DFT results

r2SCAN+rVV10 predicts that Ga2Te3 in Cc (temperature: 600) has a phonon thermal conductivity κph in the direction where it is highest, from the Boltzmann equation with r2SCAN at 600 K of 1.77 W/(m K), a directionally averaged lattice thermal conductivity κl at 600 K for a monoisotopic composition (Peierls–Boltzmann equation, r2SCAN) of 1.54 W/(m K), a τ_4ph⁻¹/τ_tot⁻¹ for heat-carrying modes (r2SCAN-BTE, T = 600 K) of 18.3 %, a r2SCAN BTE mean free path Λ50 at 50% thermal conductivity accumulation at 600 K of 33.6 nm, a κ_lat along the a axis at 600 K from the phonon Boltzmann equation in r2SCAN of 1.66 W/(m K) and a b-axis κl at T = 600 K obtained by solving the BTE with the r²SCAN functional of 1.25 W/(m K).
AMSET without the carriers' screening of phonons (r2SCAN's bands fitted to HSE06's, with spin-orbit coupling) predicts that FeSbTe in P21/c has a relative contribution of polar optical phonons to electron scattering in the pure crystal at 600 K of 72 %, a ratio of the maximum n-type power factor along the best axis to the worst-axis power factor at the same carrier concentration (AMSET, 600 K) of 3.0, an n-type PF_max at 600 K (AMSET, best axis) of 95.7 μW/(cm K²), a σ (AMSET, ne = 10¹⁹ cm⁻³, T = 600 K) of 17 S/cm and an electron mobility at n = 10¹⁹ cm⁻³ and 600 K (AMSET) of 10 cm²/Vs.
r2SCAN predicts that the Sr6K (21-31) surface in R-3 has a γ_surf of 0.31 J/m^2.
r2SCAN+rVV10 gives the Sc4Sb3S (010) surface in Cmmm a γ_surf of 0.72 J/m^2.
r2SCAN predicts that InSc2Te in R-3m has a degree of current spin polarization (negative when minority-spin dominated) of 0.00 %, an ωp,min over all directions of 2.58 eV, a maximum plasma frequency over all directions of 3.45 eV, an electron mean free path–resistivity product λρ_0 of 22.8 10⁻¹⁶ Ω m², a ρ × λ (best axis) of 19.3 10⁻¹⁶ Ω m² and a resistivity–mean free path product along the least favorable axis of 35.5 10⁻¹⁶ Ω m².
r2SCAN predicts that Sn3Ag2Ca3 in Cmcm has a shear modulus of 29 GPa and an E-modulus of 73 GPa.
r2SCAN gives HgAu in P63/mmc an atomic volume of 23.0 Å3/atom.
r2SCAN gives MoGa6O12 in R-3 an atomic volume of 9.9 Å3/atom.
r2SCAN gives Al2Mo3Nb3 in Pmm2 a shear modulus of 88 GPa and an E-modulus of 230 GPa.
r2SCAN+rVV10 predicts that Rb2Sn2O3 in I213 has a κ_lat along the a axis at 300 K from the phonon Boltzmann equation in r2SCAN of 1.35 W/(m K), a b-axis κl at T = 300 K obtained by solving the BTE with the r²SCAN functional of 1.35 W/(m K), a r2SCAN BTE lattice thermal conductivity along c at 300 K of 1.35 W/(m K), a r2SCAN BTE mean free path Λ50 at 50% thermal conductivity accumulation at 300 K of 25.8 nm, a directionally averaged lattice thermal conductivity κl at 300 K for a monoisotopic composition (Peierls–Boltzmann equation, r2SCAN) of 1.35 W/(m K) and a τ_4ph⁻¹/τ_tot⁻¹ for heat-carrying modes (r2SCAN-BTE, T = 300 K) of 12.9 %.
HSE06 predicts that Ag6Si2O7 in P2/c has a calculated direct band gap of 1.85 eV, a density ρ of 6.46 g/cm^3 and an energy relative to competing phases of 34 meV/atom. Experimentally, it has a density of 6.58 g/cm³ (monoclinic, single crystal).
Boltzmann equation in the hybrid HSE06 predicts that SnCaSiO5 in C2/c has a mean fractional phonon linewidth ⟨Γ/ω⟩ at T = 300 K from HSE06 of 10.5 %.
PBEsol gives CdAl4Sb4S in R3m (temperature: 300) a κ_lat,c (300 K, BTE, PBEsol) of 8.31 W/(m K).
r2SCAN predicts that SiS2 in P42/nmc has a high-frequency dielectric constant ε∞ (r2SCAN) of 4.87.
r2SCAN predicts that PbZn5La2 in Cmcm has a ΔHf of -0.48 eV atom⁻¹.
r2SCAN predicts that the (111) surface of Sr2CaTeO6 in P21/c has a γ_surf of 1.32 J/m^2.